Simulation summary

Cu3AsSe4 (Pmm2) | DFT (PBEsol) | density of electronic states g(E) within roughly 0.4 eV on either side of the Fermi level 0.524 states/eV per atom | ΔE relative to the I-42m configuration 48.79 meV atom⁻¹
Ti7GaN2 (Fm-3m, #225) | hybrid DFT (HSE06) | computed E_gap 0.00 eV
VNi (I4_1/amd, #141) | r²SCAN+rVV10 | enthalpy of formation -0.11 eV/atom
Ti2Cr2CN3 (Cmm2, #35), +1% uniaxial strain parallel to [001] | hybrid DFT (HSE06) | highest spin magnetic moment among all atomic sites 2.691 μ_B
β-Al2TiO5 (Cmcm, #63) | DFT (LDA) | atomic volume 9.9 Å3/atom
C7H5N3O6 (P-1, #2) | r²SCAN+D3(BJ) (remark: doubtful: the cell isn't fully relaxed) | enthalpy of formation -0.12 eV/atom
Ca2Ni3 (P-3m1, #164) | DFT (PBEsol) | enthalpy of formation -0.12 eV/atom
Mg3MnO4 (Pmmm, #47) | DFT (r2SCAN) | B0 166 GPa
NpS (Fm-3m) | PBEsol+SOC | total magnetic moment per atom 1.49 μB per atom
LuScTl2Se4 (P2/m, #10) | WC (remark: doubtful) | electron band mass 0.76 m0
Rb2CaPbBr6 (Fm-3m, #225) | hybrid DFT (HSE06) | electron band mass 0.43 m0
Pt2NiAgCu8 (P2/m, #10) | DFT (r2SCAN) (remark: doubtful: it includes the strain energy of another functional's geometry) | enthalpy of formation -0.04 eV/atom
SrBiPO6 (P312, #149) | DFT (r2SCAN) | B0 109 GPa
SnC2N2Te2 (P-1, #2) | LAK | hole conductivity effective mass (directional harmonic mean) 0.485 m0
AlAu5P (P4/mmm, #123) | DFT (PBEsol) | B0 139 GPa
Cu5SnSi (P4/mmm, #123) | PET-OMat-S (machine-learned potential) | atomic volume 14.3 Å3/atom